Computed values

germanium disulfide (P-4m2) / TASK / theoretical smallest vertical gap minus fundamental gap at the TASK level 0.06 eV
AgZnScTe3 (R3m) / TASK / theoretical smallest vertical gap minus fundamental gap at the TASK level 0.32 eV